{"formula": "SiH₃I surface species on a Mo₅Si₃(110) slab with silicon termination", "xc": "r2SCAN+rVV10//rev-vdW-DF2", "remark": "the same calculation in rev-vdW-DF2 missed its lab check on binding energies; some starts fell apart, so it may be short-lived", "adsorption Gibbs free energy ΔG_ads(T, p) at T = 200 °C and p = 10 Pa, harmonic approximation [eV]": -0.30, "adsorption Gibbs free energy ΔG_ads(T, p) at T = 300 °C and p = 10 Pa, harmonic approximation [eV]": -0.04, "adsorption Gibbs free energy ΔG_ads(T, p) at T = 400 °C and p = 10 Pa, harmonic approximation [eV]": 0.21}
{"formula": "cubic ScN", "sg": "Fm3̄m, #225", "case": "(001)[110] shear loading, all other σij = 0", "xc": "DFT-r2SCAN", "modulus of rigidity at low strain [GPa]": 180}
{"formula": "tetragonal (P42/nmc) Hf0.75Zr0.25O2 with Al on 6.25% of the cation sites and compensating vacancies on 1.56% of the O sites", "case": "stress-free, one quasi-random Hf23Zr7Al2O63 cell", "xc": "r2SCAN+rVV10", "remark": "the tetragonal cell is distorted, and is tetragonal only on average", "mean Bader net atomic charge on aluminum [e]": 2.58, "mean Bader net atomic charge on hafnium [e]": 2.73, "mean Bader net atomic charge on zirconium [e]": 2.69, "mean Bader net atomic charge on oxygen [e]": -1.38}
{"formula": "amorphous mixed oxide of indium, gallium and zinc in the atomic proportions 2:3:1", "case": "O atom (bonded to 1 In and 2 Ga; 2.60 Å from the defect) at interstitial H (charge -1; as H on metal; nearest metals In at 1.7 Å, In at 3.0 Å, Ga at 3.1 Å, Ga at 3.3 Å and Ga at 3.6 Å)", "xc": "HSE06 on r2SCAN geometries", "remark": "such values missed their lab check; a learned potential made the glass; usually not the lowest form at this charge", "electric quadrupole coupling constant C_Q of the O-17 nucleus [MHz]": 5.45}
{"formula": "the gas-phase reaction Hf(CH3)2Cp2 + SiH(OSiH3)3 → Hf(Si(OSiH3)3)(CH3)2Cp + CpH", "case": "second reactant: a molecular model of a hydride; surface modeled: silica", "xc": "ωB97X-D3(BJ)", "remark": "the new group bends back onto the metal, which a surface may not allow", "length of the newly formed Hf–Si bond in the first product [Å]": 2.66, "Mayer bond index for the Hf-Si bond formed in the first product": 0.73, "net atomic charge of Hf in the first product by Hirshfeld partitioning [e]": 0.56}
{"formula": "amorphous indium-gallium oxide (1:1 In:Ga)", "case": "O atom (bonded to 3 Ga; 2.53 Å from the defect) at interstitial H (charge -1; as H on metal; nearest metals Ga at 1.7 Å, In at 1.9 Å, Ga at 2.9 Å, Ga at 3.0 Å and In at 3.5 Å)", "xc": "DFT-r2SCAN", "remark": "such values missed their lab check; a learned potential made the glass; usually not the lowest form at this charge", "electric quadrupole coupling constant C_Q of the O-17 nucleus [MHz]": 4.81, "asymmetry ηQ of the quadrupole coupling tensor": 0.41}
{"formula": "gaseous PbO2", "case": "name: lead dioxide", "xc": "G0W0@ωB97X-D3(BJ)//ωB97X-D3(BJ)", "remark": "not checked against measurements", "binding energy of the occupied level numbered 2 from the HOMO, degenerate sets counted once [eV]": 11.8, "binding energy of the occupied level numbered 3 from the HOMO, degenerate sets counted once [eV]": 12.1, "binding energy of the occupied level numbered 4 from the HOMO, degenerate sets counted once [eV]": 16.2, "binding energy of the occupied level numbered 5 from the HOMO, degenerate sets counted once [eV]": 27.8, "binding energy of the occupied level numbered 6 from the HOMO, degenerate sets counted once [eV]": 27.8}
{"formula": "3C-SiC", "sg": "F4̄3m, #216", "case": "substitutional B on the Si site neighboring antisite C on the Si sublattice, 3C polytype, charge 0, Cs symmetry, local vibrational mode: the 2nd highest of 6, mostly of atoms other than the defect's C and B, in a phonon gap", "xc": "HSE06 at r2SCAN's lattice", "remark": "its lab check passed, but had no case like this", "wave number within the harmonic approximation [cm^-1]": 717}
{"formula": "(2×1)-reconstructed Ge(100) with SH/H-capped dimers (one of each per dimer), every SH on the same side of the row", "case": "etch step (*Ge)2(*GeH)Ge(SH) + HF(g) + HF(g) → (*Ge)2(*GeH)GeF + HF(g) + H2S(g) (HF replacing SH, with a second HF as the proton's relay), site Ge starting with bonds to S at 2.26 Å and to Ge at 2.45, 2.46, 2.50 Å, 1.28 nm² cell", "xc": "transition-state theory on HSE06-D3(BJ)//r2SCAN+rVV10", "remark": "r2SCAN+rVV10 missed its lab check on barriers; the products lie above the transition state", "log10 of the rate constant (s⁻¹) from the adsorbed state at 25 °C": -4.3, "log10 of the rate constant (s⁻¹) from the adsorbed state at 250 °C": 2.7, "log10 of the rate constant (s⁻¹) from the adsorbed state at 600 °C": 6.5}
{"formula": "amorphous gallium-zinc oxide (1:5 Ga:Zn)", "case": "O atom (bonded to 4 Zn; 2.80 Å from the defect) at interstitial H (charge +1; as a hydroxyl; nearest metals Zn at 2.4 Å, Zn at 2.4 Å, Zn at 2.5 Å, Zn at 2.6 Å and Zn at 2.8 Å)", "xc": "HSE06 on r2SCAN geometries", "remark": "such values missed their lab check; a learned potential made the glass; includes a lasting rearrangement of the glass", "electric quadrupole coupling constant C_Q of the O-17 nucleus [MHz]": 2.21}
{"formula": "wurtzite AlN", "sg": "P6₃mc, #186", "case": "substitutional Be on the Al site neighboring substitutional Zr on the Al site, minimum-energy configuration at every charge state", "xc": "DFT-r2SCAN", "remark": "not checked against measurements", "lowest principal value of the elastic dipole tensor for q = -1, EF = E_VBM (positive = expansive) [eV]": -4.2, "elastic dipole tensor, middle principal component, q = -1, EF at VBM, positive if the defect expands the lattice [eV]": 11.9, "largest principal elastic dipole component, q = -1, Fermi level referenced to and set at the VBM (positive sign for lattice dilation) [eV]": 16.1}
{"formula": "rutile SnO2", "sg": "P42/mnm", "case": "Mn on Sn's site, net spin 4 μB at charge +1 and 3 μB at charge 0", "xc": "HSE06 + one-dimensional multiphonon theory", "remark": "the carrier changes its orbital on the way; from an extrapolated curve; such values missed their lab check badly, and real capture can be far faster", "direct non-radiative multiphonon capture cross-section for holes at 300 K, defect initially in charge state 0 [cm²]": 1.2e-15, "direct non-radiative multiphonon capture cross-section for holes at 150 K, defect initially in charge state 0 [cm²]": 2.5e-16, "direct non-radiative multiphonon capture cross-section for holes at 450 K, defect initially in charge state 0 [cm²]": 2.5e-15, "hole trapping coefficient at 300 K via direct multiphonon emission, trap charge state 0 prior to capture [cm³/s]": 1.2e-08, "Ea of the hole-capture cross-section σp(T) around 300 K (initial charge state q = 0) [eV]": 0.06}